Calculated properties

SCAN+rVV10 run on lacunar spinel Ti4GaS8, Br_S defect (3-fold site), 12.5% Br finished: density of states N(E) averaged over approximately E_F ± 0.4 eV = 0.663 states/eV per atom
DFT-PBEsol run on Mn1 O4 Pd1, F_O defect (next to 2 Mn and 1 Pd) in a sheet, 1 in 24 (remark: not the ground state) finished: workfunction = 6.53 eV